DFT results

crystal  symmetry  method  result
AgSnSb  F-43m  r2SCAN+D3(BJ)  formation energy 0.13 eV/atom
Ag4Al  R-3m  DFT (PBEsol)  volume 16.4 Å³/atom